First-principles data

Q: What does PBEsol give for CuAl2-type Zr2Fe?
A: The energy of formation is -0.18 eV/atom.

Q: What does SevenNet-l3i5 (machine-learned potential) give for C1 N1 Nb1 V1 [P3m1, No. 156]?
A: The energy of formation is -0.71 eV/atom.

Task: estimate the rSCAN result for I4 K3 Li1 [Pm-3m, No. 221] (remark: doubtful: it includes the strain energy of another functional's geometry).
Answer: energy of formation -1.66 eV/atom

Task: estimate the SevenNet-0 (machine-learned potential) result for Ta1 Ti1 W2 [P4mm, No. 99].
Answer: energy of formation -0.19 eV/atom

Task: estimate the PW91 result for 2H-zinc selenide.
Answer: energy of formation -0.72 eV/atom
When ZnSe (F-43m) is measured, the formation enthalpy is -163.18 kJ/mol.

Task: estimate the LDA result for L21 YAu2In.
Answer: energy of formation -0.77 eV/atom

Q: What does PBEsol give for C1 Si1 Ti1 W1 [Pmm2, No. 25]?
A: The energy of formation is -0.20 eV/atom.

Task: estimate the LAK result for LiAsO3 [R-3c] (remark: doubtful: it includes the strain energy of another functional's geometry).
Answer: energy of formation -1.55 eV/atom

Q: What does MACE-MPA-0 (machine-learned potential) give for Al1 Pt2 Ta1 [P4/mmm, No. 123]?
A: The energy of formation is -0.81 eV/atom.

Task: estimate the PET-OMat-S (machine-learned potential) result for Al2 Ir1 Pt1 [P4/mmm, No. 123].
Answer: energy of formation -0.94 eV/atom

Task: estimate the LDA result for Ti1 W2 [P-3m1, No. 164].
Answer: energy of formation -0.10 eV/atom

Q: What does LDA give for half-Heusler HfNiSn [F-43m]?
A: The energy of formation is -0.73 eV/atom.

Task: estimate the PBE+D3 result for Al4 N3 P1 [R3m, No. 160].
Answer: energy of formation -1.06 eV/atom

Task: estimate the PET-OMAD-S (machine-learned potential) result for Nb3 W1 [Fm-3m, No. 225].
Answer: energy of formation -0.01 eV/atom

Task: estimate the PBE result for NbRuPtTi [P4mm] (remark: doubtful: it includes the strain energy of another functional's geometry).
Answer: energy of formation -0.59 eV/atom

Task: estimate the PET-OMat-S (machine-learned potential) result for CdSe [Fm-3m].
Answer: energy of formation -0.48 eV/atom
As measured, CdSe (hexagonal, P63mc) has a formation enthalpy of -136 kJ/mol.

Q: What does PBE give for F3 Li1 Zn1 [Pm-3m, No. 221]?
A: The energy of formation is -2.36 eV/atom.

Task: estimate the PBEsol result for Al2 Hf1 [P6/mmm, No. 191].
Answer: energy of formation -0.34 eV/atom

Q: What does PBE give for ScInAl2N4 [P4mm]?
A: The energy of formation is -0.84 eV/atom.

Q: What does PBE give for Au2PdIn [P3m1] (remark: doubtful: it includes the strain energy of another functional's geometry)?
A: The energy of formation is -0.06 eV/atom.

Task: estimate the PBE result for dinickel silicide [I4/mmm, No. 139] (remark: doubtful: it includes the strain energy of another functional's geometry).
Answer: energy of formation -0.36 eV/atom
As measured, Ni2Si (Pnma) has a formation enthalpy of -33.6 kcal/mol, or -0.486 eV/atom (298 K).

Task: estimate the rSCAN result for In1 W3 [Fm-3m, No. 225] (remark: doubtful: it includes the strain energy of another functional's geometry).
Answer: energy of formation 0.56 eV/atom

Task: estimate the PET-OMAD-S (machine-learned potential) result for WSiC2 [R3m].
Answer: energy of formation 0.28 eV/atom

Q: What does LDA give for N4 W1 Zr3 [Pm-3m, No. 221] (remark: doubtful: it includes the strain energy of another functional's geometry)?
A: The energy of formation is -1.68 eV/atom.

Q: What does PET-OMat-S (machine-learned potential) give for Al1 Ga1 P2 [R3m, No. 160]?
A: The energy of formation is -0.52 eV/atom.

Task: estimate the PET-OMat-S (machine-learned potential) result for Al2 B1 Ga1 N4 [I-42m, No. 121].
Answer: energy of formation -1.02 eV/atom

Task: estimate the r2SCAN result for C2 Si1 Ti1 [R3m, No. 160].
Answer: energy of formation 0.19 eV/atom

Q: What does PBE give for Hf3 N4 Ti1 [Pm-3m, No. 221] (remark: doubtful: it includes the strain energy of another functional's geometry)?
A: The energy of formation is -1.92 eV/atom.

Task: estimate the PET-OMat-S (machine-learned potential) result for C1 N2 Zr3 [I4/mmm, No. 139].
Answer: energy of formation -1.55 eV/atom

Q: What does r2SCAN give for MoWC [Pmn21]?
A: The energy of formation is -0.11 eV/atom.

Q: What does PBE give for Ga3 Ni2 [P-3m1, No. 164]?
A: The energy of formation is -0.41 eV/atom.

Q: What does LDA give for N2 Ti1 Zr1 [P-6m2, No. 187]?
A: The energy of formation is -2.05 eV/atom.